Computed values

Ba-substituted perovskite SrTiO3 (4 Ba on Sr sites per 8 formula units), one quasi-random cell, stress-free, space group Cc
functional: DFT (PBEsol)
remark: not checked against measurements
lowest zone-centre optical mode frequency (40-atom cell, LO–TO splitting neglected): 91 cm⁻¹
Gamma-point frequency of the top optical branch (40-atom cell, nonanalytic term omitted): 798 cm⁻¹